With DD-PBE0 on HSE06 geometries, we obtain for Al on Hf's site next to Si on Hf's site in monoclinic HfO2 (space group P21/c) (charge 0, spin 1/2, about C1 symmetry, nucleus: Si with 4 O at 1.64 to 1.66 Å, part of the defect, 2.87 Å from the atom with the most spin) (remark: a lower, rearranged state exists) a site spin magnetisation (Voronoi-cell integration) of -0.005 electrons.